{"formula": "interstitial N at the coincidence interface of Si-terminated NiSi2(111) with O-terminated α-quartz SiO2(0001)", "case": "ground-state interstitial site, one solute per 0.88 nm² of interface, 7:4 surface-cell match, rotation angle 19.1°, SiO2 under 2.4% and 2.4% in-plane strain", "xc": "DFT-r2SCAN", "remark": "not checked against measurements; an idealized interface, with no sites tried inside the SiO2; the partner has distorted", "segregation energy from an interstitial site in bulk NiSi2 (negative if bound) [eV]": -2.70}